We ran the Wannier-Mott model (on r2SCAN's masses and permittivity) on Sr2CuInO3S in P4/nmm and found that its Wannier-Mott exciton radius is 12.1 Å and its Eb (Wannier-Mott) is 0.120 eV.
When hexagonal Hg2Cd in P6222, #180 is calculated with DFT (r2SCAN), the average volume per atom is 23.7 Å3/atom.